{"compound": "LaMg(111)/Ta5Si3(101) junction", "method": "r2SCAN+rVV10", "interfacial work of separation [J m-2]": 2.98, "smallest cross-interface atomic separation [Å]": 2.62, "V_CPD [eV]": -1.67}
{"compound": "Zn(0001)/CuGaSe2(101) junction", "method": "r2SCAN+rVV10", "remark": "this method failed a lab check: work of separation", "interfacial work of separation [J m-2]": 0.65}